Calculated properties

r²SCAN run on tetragonal AgGaS2, +2.4% [110] uniaxial strain finished: E_strained − E_unstrained = 2.364 meV per atom, σ_uniaxial (tensile > 0) = 1.468 GPa
Stillinger-Weber (force field) run on ordered ZnSe0.5Te0.5 [P-4m2, No. 115], +1.5% [001] uniaxial strain finished: E_strained − E_unstrained = 1.138 meV per atom, σ_uniaxial (tensile > 0) = 0.951 GPa
mBEEF run on CuSi2P3 [Imm2, No. 44], -2% isotropic strain within the (100) plane finished: E_strained − E_unstrained = 10.08 meV per atom, average of the two in-plane principal stresses (tension taken as positive) = -4.722 GPa
MACE-MPA-0 (machine-learned potential) run on Cr2MoVN4 [P3m1, No. 156], +2.4% biaxial strain parallel to (0001), zero out-of-plane strain finished: E_strained − E_unstrained = 20.67 meV per atom, average of the two in-plane principal stresses (tension taken as positive) = 14.50 GPa
r²SCAN run on HfZr2TiO8 [P-42m, No. 111], -1% isotropic strain within the (100) plane finished: E_strained − E_unstrained = 3.052 meV per atom, average of the two in-plane principal stresses (tension taken as positive) = -4.571 GPa
r²SCAN run on MgCdSSe [R3m, No. 160], -2.25% isotropic strain within the (0001) plane finished: E_strained − E_unstrained = 8.332 meV per atom, average of the two in-plane principal stresses (tension taken as positive) = -2.242 GPa
r²SCAN run on Mg3VO4 [P2/c, No. 13], -2.4% isotropic strain within the (100) plane (remark: doubtful: two programs disagree under PBEsol) finished: E_strained − E_unstrained = 13.34 meV per atom
r²SCAN+rVV10 run on LuScTe2BrCl [Pmm2, No. 25], +3% biaxial strain parallel to (001), zero out-of-plane strain finished: E_strained − E_unstrained = 16.84 meV per atom, average of the two in-plane principal stresses (tension taken as positive) = 2.716 GPa
rev-vdW-DF2 run on SnGeO2 [P4/nmm], +2% uniaxial strain along [100] finished: E_strained − E_unstrained = 0.199 meV per atom, σ_uniaxial (tensile > 0) = 0.075 GPa
GGA-PBEsol run on KNa2LaI6 [R3, No. 146], +1.5% biaxial strain parallel to (0001), zero out-of-plane strain finished: E_strained − E_unstrained = 1.554 meV per atom, average of the two in-plane principal stresses (tension taken as positive) = 0.381 GPa
r²SCAN run on beta-Ga2O3 [C2/m], -4.5% biaxial strain in the (001) plane finished: E_strained − E_unstrained = 43.20 meV per atom, average of the two in-plane principal stresses (tension taken as positive) = -13.02 GPa
r²SCAN run on TaNbAsP [Pc, No. 7], +0.5% isotropic strain within the (010) plane finished: E_strained − E_unstrained = 1.127 meV per atom, average of the two in-plane principal stresses (tension taken as positive) = 2.115 GPa
GGA-PBEsol run on K2ZnGeCl6 [R3, No. 146], +3% isotropic strain within the (10-10) plane finished: E_strained − E_unstrained = 1.352 meV per atom, average of the two in-plane principal stresses (tension taken as positive) = 0.239 GPa
DFT-LDA run on wurtzite BeO, +1% isotropic strain within the (10-10) plane finished: E_strained − E_unstrained = 2.138 meV per atom, average of the two in-plane principal stresses (tension taken as positive) = 5.075 GPa
r²SCAN run on chalcopyrite ZnGeP2 [I-42d, No. 122], -1.5% isotropic strain within the (001) plane finished: E_strained − E_unstrained = 4.078 meV per atom, average of the two in-plane principal stresses (tension taken as positive) = -2.236 GPa
GGA-PBEsol run on Ag2ZnSiO4 [Pc, No. 7], -3% isotropic strain within the (001) plane finished: E_strained − E_unstrained = 7.501 meV per atom, average of the two in-plane principal stresses (tension taken as positive) = -3.032 GPa
r²SCAN+SOC run on Cd2Sn2As2BiSb [C2, No. 5], +2.4% [100] uniaxial strain finished: E_strained − E_unstrained = 2.528 meV per atom, σ_uniaxial (tensile > 0) = 1.057 GPa
Stillinger-Weber (force field) run on zinc-blende ZnS [F-43m, No. 216], -2% isotropic strain within the (111) plane finished: E_strained − E_unstrained = 6.505 meV per atom, average of the two in-plane principal stresses (tension taken as positive) = -3.057 GPa
PBEsol+D3 run on SrCu2O2 [I41/amd, No. 141], -1% [001] uniaxial strain finished: E_strained − E_unstrained = 0.745 meV per atom, σ_uniaxial (tensile > 0) = -1.747 GPa
SevenNet-0 (machine-learned potential) run on VRuCoSi3 [R3m], +1% biaxial strain in the (0001) plane finished: E_strained − E_unstrained = 0.409 meV per atom, average of the two in-plane principal stresses (tension taken as positive) = 0.304 GPa
rVV10 run on TiSn3S3Se5 [P3m1, No. 156], +0.8% [1-100] uniaxial strain finished: E_strained − E_unstrained = 0.124 meV per atom, σ_uniaxial (tensile > 0) = 0.662 GPa
r²SCAN+D3(BJ) run on rock-salt MgSe, uniaxial ε_[001] = +3.6%, ε⊥ = 0 finished: E_strained − E_unstrained = 9.476 meV per atom, σ_uniaxial (tensile > 0) = 3.916 GPa
GGA-PBEsol run on Ta3Mn3Ir3Al2Tl [Imm2, No. 44], -2.25% isotropic strain within the (001) plane finished: E_strained − E_unstrained = 17.08 meV per atom, average of the two in-plane principal stresses (tension taken as positive) = -8.303 GPa
r²SCAN run on wurtzite-kesterite Cu2ZnSiS4, -2% [100] uniaxial strain finished: E_strained − E_unstrained = 3.450 meV per atom, σ_uniaxial (tensile > 0) = -3.082 GPa